DFT results

ωB97M-V/C-PCM//B3LYP-D4 with no outer waters and a literature proton hydration energy predicts that the aqueous-phase deprotonation step [HfF3(OH)(H2O)2] → [HfF3(OH)2(H2O)]⁻ + H⁺ (remark: the same calculation in ωB97M-V/SMD missed its lab check) has a −log Ka at 25 °C of 2.7.